Calculated properties

Q: What does LAK on r2SCAN geometries give for an O atom (neighbours Ga at 1.96 Å (which has 5 O), In at 2.08 Å (4 O), Zn at 2.24 Å (5 O), In at 2.26 Å (6 O); 3.51 Å from the defect) at an O vacancy (charge +1; the missing O was bonded to 2 In and 1 Ga; nearest metals In at 2.0 Å, In at 2.1 Å, Ga at 2.3 Å, Ga at 3.5 Å and In at 3.8 Å) in amorphous phase of InGaZnO4 (270 K/ps quench) (remark: a learned potential made the glass; this form is never the stable one in HSE06)?
A: The site-projected s spin magnetisation (PAW sphere) is 0.006 electrons and the on-site p spin magnetisation within the PAW radius is 0.088 electrons.